According to DFT-r2SCAN, Te4Zr5 [I4/m] has a 4d-projected local density of states at the Fermi level per eV per zirconium atom of 0.96, a 5s-projected local density of states at the Fermi level per eV per tellurium atom of 0.007 and a 5p-projected local density of states at the Fermi level per eV per tellurium atom of 0.11.